{"formula": "FePt₂(001) slab", "sg": "I4/mmm", "case": "d_slab = 17.0 Å", "xc": "WC", "remark": "doubtful: it includes the strain energy of another functional's geometry", "surface energy [J m-2]": 1.8}
{"formula": "CeS₂(100) slab", "sg": "P4/nmm", "case": "d_slab = 12.0 Å", "xc": "BEEF-vdW", "EA [eV]": 6.5}
{"formula": "Gd2O3", "case": "(11-20) film, about 7 Å thick, with Ga for the outermost Gd", "xc": "DFT-PBEsol", "mean nearest-neighbour (NN) spacing [Å]": 1.919, "z_max − z_min of the atomic positions [Å]": 5.569, "shortest interatomic distance between a substituted site and the remainder of the film [Å]": 1.815}
{"formula": "Sn₂Si₆C₇Ge", "sg": "R3m", "xc": "r2SCAN+SOC", "N(E) within ~0.4 eV of E_F [states/eV per atom]": 0.088}
{"formula": "Rh₄InSn₆(001) slab", "sg": "I4̄2m", "case": "d_slab = 4.8 Å", "xc": "DFT-HSE06", "E_vac − E_F [eV]": 4.7}
{"formula": "Fe₃PtNi₃(100) slab", "sg": "I4mm", "case": "d_slab = 3.8 Å", "xc": "DFT-HSE06", "calculated band gap E_g [eV]": 0.0}
{"formula": "TiSn₂O₆", "sg": "P4₂/mnm", "case": "substitutional F impurity at the O site (F_O) (site 2 of 2), substituted fraction x = 1/24", "xc": "SevenNet-l3i5 (machine-learned potential)", "energy of substitution [eV]": -0.4}
{"formula": "BaPdZn₂", "sg": "R3m", "xc": "MACE-MPA-0 (machine-learned potential)", "enthalpy of formation [eV atom⁻¹]": -0.4}
{"formula": "BaRh₆Si₄", "sg": "P6̄m2", "case": "substitutional Pb impurity at the Si site (Pb_Si) (9-fold site), substituted fraction x = 1/12", "xc": "DFT-r2SCAN", "energy of substitution [eV]": 3.5}
{"formula": "SrY₂Ag₂Al₇", "sg": "C2/m", "case": "neutral Y on the Ag site (Y_Ag), 36-atom supercell", "xc": "DFT-r2SCAN", "average outward relaxation of the first-neighbor shell around the defect [Å]": 0.137, "maximum change in position of a host atom [Å]": 0.155}
{"formula": "KNaCu₂Te₂", "sg": "P3̄m1", "case": "substitutional Sb impurity at the Te site (Sb_Te), substituted fraction x = 1/8", "xc": "PBEsol+D3(BJ)", "remark": "doubtful: it includes the strain energy of another functional's geometry", "energy of substitution [eV]": 1.2}
{"formula": "LaTiGe(100) slab", "sg": "P4/nmm", "case": "d_slab = 4.1 Å", "xc": "DFT-r2SCAN", "E_vac − E_F [eV]": 2.8}
{"formula": "Ra₂YOsO₆", "sg": "Fm3̄m", "xc": "DFT-HSE06", "remark": "not the ground state", "calculated largest E_g near the Fermi energy [eV]": 1.816, "calculated energy gap between occupied and unoccupied states [eV]": 1.816, "highest spin magnetic moment among all atomic sites [Bohr magnetons]": 2.180}
{"formula": "Sc₂CrF₈(110) slab", "sg": "C2/m", "case": "d_slab = 10.2 Å", "xc": "PBEsol+U", "IP [eV]": 6.8}
{"formula": "Nb₃Mo₉Al₄", "sg": "P4̄m2", "case": "neutral Mo vacancy (V_Mo) (site 3 of 3), 32-atom supercell", "xc": "DFT-r2SCAN", "N(E) within ~0.4 eV of E_F [states/eV per atom]": 0.636}
{"formula": "BaZn₂Si₂", "sg": "I4/mmm", "xc": "DFT-r2SCAN", "enthalpy of formation [eV atom⁻¹]": -0.4}
{"formula": "Sc₂Cu₂Al₂InSn", "sg": "Cmmm", "xc": "OFR2", "remark": "doubtful: it includes the strain energy of another functional's geometry", "energy of mixing ΔE_mix (reference states: ScCuAlSn and ScCuAlIn, both in space group Pmmm) [meV atom⁻¹]": -4.873}
{"formula": "ordered Cd₀.₇₅Zn₀.₂₅S", "sg": "R3m", "xc": "DFT-HSE06", "calculated lowest direct bandgap [eV]": 2.218}
{"formula": "Co₅Pt₂Pd", "sg": "Pmm2", "xc": "DFT-PBEsol", "N(E) within ~0.4 eV of E_F [states/eV per atom]": 1.131, "spin polarisation in the vicinity of the Fermi level [%]": -52.81, "highest spin magnetic moment among all atomic sites [Bohr magnetons]": 1.817}
{"formula": "Pd₂NiZn", "sg": "Fm3̄m", "case": "substitutional Au impurity at the Pd site (Au_Pd), substituted fraction x = 1/16", "xc": "WC", "N(E) within ~0.4 eV of E_F [states/eV per atom]": 1.259, "spin polarisation in the vicinity of the Fermi level [%]": -48.06, "net spin magnetisation per cell [Bohr magnetons]": 4.182, "highest spin magnetic moment among all atomic sites [Bohr magnetons]": 0.502}
{"formula": "La2RuPt3As4", "sg": "P-4m2", "case": "neutral As vacancy (site 3 of 3), 30-atom cell, from the pure elements", "xc": "MACE-MPA-0 (machine-learned potential)", "E_f [eV]": 2.8}
{"formula": "ordered RuGe₀.₅Si₀.₅", "sg": "Fm3̄m", "case": "neutral Ge on the Ru site (Ge_Ru), 32-atom supercell", "xc": "DFT (LDA)", "N(E) within ~0.4 eV of E_F [states/eV per atom]": 0.308}
{"formula": "CuBiO2", "sg": "C2/m", "case": "(010) surface, 9.0 Å film", "xc": "r2SCAN+D3(BJ)", "EA [eV]": 3.2}
{"formula": "Al₄N₃P", "sg": "Pm", "case": "substitutional Si impurity at the P site (Si_P), substituted fraction x = 1/4", "xc": "DFT-HSE06", "calculated largest E_g near the Fermi energy [eV]": 1.462, "calculated energy gap between occupied and unoccupied states [eV]": 0.532, "net spin magnetisation per cell [Bohr magnetons]": 1, "highest spin magnetic moment among all atomic sites [Bohr magnetons]": 0.070}
{"formula": "TiHf₂S₆", "sg": "P3̄1m", "xc": "rev-vdW-DF2", "mean atomic volume [A^3/atom]": 21}
{"formula": "2H-SnS₂", "case": "substitutional Se impurity at the Sn site (Se_Sn), substituted fraction x = 1/9", "xc": "r2SCAN+rVV10", "energy of substitution [eV]": 2.6}
{"formula": "Mo₄BSi(101) slab", "sg": "P4/mcc", "case": "d_slab = 3.7 Å", "xc": "DFT (LDA)", "calculated band gap E_g [eV]": 0.0}
{"formula": "AgCu(112̄0) slab", "sg": "R3̄m", "case": "d_slab = 4.1 Å", "xc": "DFT-PBEsol", "surface energy [J m-2]": 1.4}
{"formula": "SnSeTe(010) slab", "sg": "Pnma", "case": "d_slab = 8.1 Å", "xc": "HSEsol", "calculated lowest direct bandgap [eV]": 1.018}
{"formula": "MnPd3Al4", "sg": "P4/mmm", "case": "(110) surface, 10.5 Å film", "xc": "DFT-PBEsol", "mean nearest-neighbour (NN) spacing [Å]": 2.554, "film thickness (nucleus to nucleus) [Å]": 8.694, "min. internuclear distance [Å]": 2.470}
{"formula": "ZrRuAl(101̄0) slab", "sg": "P6̄2m", "case": "d_slab = 21.0 Å", "xc": "MS-B86bl", "N(E) within ~0.2 eV of E_F [states/eV per atom]": 0.675}
{"formula": "Ag₂B₂SSe₃(100) slab", "sg": "C2", "case": "d_slab = 4.5 Å", "xc": "vdW-DF-cx", "IP [eV]": 5.3}